First-principles data

2H-InAs, (10-10) biaxial strain, ε = +1.6% | SCAN+rVV10 | E_strain: 3.965 meV atom⁻¹ | mean in-plane normal stress in the tension-positive convention: 1.723 GPa
La6UO12 in R-3, (0001) biaxial strain, ε = +1.5% | PET-MAD-S 1.6+D3(BJ) (machine-learned potential) | E_strain: 4.925 meV atom⁻¹ | mean in-plane normal stress in the tension-positive convention: 3.130 GPa
SrCu2O2 in I4_1/amd, (110) biaxial strain, ε = +0.5% | r²SCAN | E_strain: 0.295 meV atom⁻¹ | mean in-plane normal stress in the tension-positive convention: 0.702 GPa
metacinnabar (HgS), [110] axis strained by +3.6%, remaining dimensions unchanged | Stillinger-Weber (force field) | E_strain: 10.19 meV atom⁻¹ | axial stress under uniaxial loading (tensile positive): 3.545 GPa
IrCo3Ni in Imm2, +2% biaxial strain in the (010) plane | PET-OMat-S (machine-learned potential) | E_strain: 7.059 meV atom⁻¹ | mean in-plane normal stress in the tension-positive convention: 4.680 GPa
Ti5TaSb2 in P-4m2, -2% uniaxial strain along [001] | GGA-PBEsol | E_strain: 4.169 meV atom⁻¹ | axial stress under uniaxial loading (tensile positive): -3.992 GPa
Mo3Al2C in P4_132, (110) biaxial strain, ε = -1.5% | PET-MAD-S 1.6 (machine-learned potential) | E_strain: 8.084 meV atom⁻¹ | mean in-plane normal stress in the tension-positive convention: -6.712 GPa
hexagonal diamond Si in P63/mmc, -3.6% biaxial strain in the (11-20) plane | GGA-PBEsol | E_strain: 33.93 meV atom⁻¹ | mean in-plane normal stress in the tension-positive convention: -7.345 GPa
PtCo4Ni3 in Pmm2, +2% (010) biaxial strain, out-of-plane dimension fixed | PET-OMat-S (machine-learned potential) | E_strain: 11.11 meV atom⁻¹ | mean in-plane normal stress in the tension-positive convention: 7.565 GPa
A15 Nb3Si in Pm-3n, +0.8% uniaxial strain along [001] | PET-OMat-S (machine-learned potential) | E_strain: 0.321 meV atom⁻¹ | axial stress under uniaxial loading (tensile positive): 0.788 GPa
CH7P7O4 in Pc, +2% (100) biaxial strain, out-of-plane dimension fixed | rVV10 | E_strain: 1.093 meV atom⁻¹ | mean in-plane normal stress in the tension-positive convention: 0.568 GPa
LaAuCuGa2 in P4/nmm, (001) biaxial strain, ε = +0.5% | r²SCAN (remark: doubtful) | E_strain: 0.484 meV atom⁻¹
NbWRuNi5 in Pmm2, (001) biaxial strain, ε = -1% | PET-OMat-S (machine-learned potential) | E_strain: 2.181 meV atom⁻¹ | mean in-plane normal stress in the tension-positive convention: -2.797 GPa
Gd4PtHg2Ga in Pmmm, -2.25% uniaxial strain along [010], other dimensions held | SevenNet-l3i5 (machine-learned potential) | E_strain: 3.451 meV atom⁻¹ | axial stress under uniaxial loading (tensile positive): -1.998 GPa
CdHg3S4 in P-43m, (110) biaxial strain, ε = -1.5% | GGA-PBEsol | E_strain: 3.091 meV atom⁻¹ | mean in-plane normal stress in the tension-positive convention: -1.246 GPa
Y2CuZn4Ga3 in P-4m2, (100) biaxial strain, ε = -1% | r²SCAN | E_strain: 2.153 meV atom⁻¹ | mean in-plane normal stress in the tension-positive convention: -1.946 GPa
BaLa2O4 in Cmcm, +0.75% uniaxial strain along [100] | PET-MAD-S 1.6 (machine-learned potential) | E_strain: 0.541 meV atom⁻¹ | axial stress under uniaxial loading (tensile positive): 1.206 GPa
Ta2Ni3 in P4/nmm, +1% biaxial strain in the (001) plane, other dimensions held | SevenNet-l3i5 (machine-learned potential) | E_strain: 3.622 meV atom⁻¹ | mean in-plane normal stress in the tension-positive convention: 4.167 GPa
LiLa2FeO6 in R-3, -3% biaxial strain in the (11-20) plane | MACE-MPA-0 (machine-learned potential) (remark: not the ground state) | E_strain: 14.26 meV atom⁻¹ | mean in-plane normal stress in the tension-positive convention: -6.785 GPa
YGa3 in Pm-3m, (001) biaxial strain, ε = -2% | PET-MAD-S 1.6 (machine-learned potential) | E_strain: 7.030 meV atom⁻¹ | mean in-plane normal stress in the tension-positive convention: -3.054 GPa
V3CP in Cmcm, (001) biaxial strain, ε = -0.5% | PET-OMat-S (machine-learned potential) | E_strain: 0.700 meV atom⁻¹ | mean in-plane normal stress in the tension-positive convention: -1.960 GPa
Cs2Cu2Cd2Se3S in Cm, ε_[100] = +1.5%, uniaxial | GGA-PBEsol | E_strain: 0.430 meV atom⁻¹ | axial stress under uniaxial loading (tensile positive): 0.329 GPa
CaB4O7 in Cmcm, +3.6% (001) biaxial strain, out-of-plane dimension fixed | SevenNet-0 (machine-learned potential) | E_strain: 26.18 meV atom⁻¹ | mean in-plane normal stress in the tension-positive convention: 11.55 GPa
BaAg2SiSe2Te2 in Fmm2, [001] axis strained by +3%, remaining dimensions unchanged | SOGGA | E_strain: 2.606 meV atom⁻¹ | axial stress under uniaxial loading (tensile positive): 1.044 GPa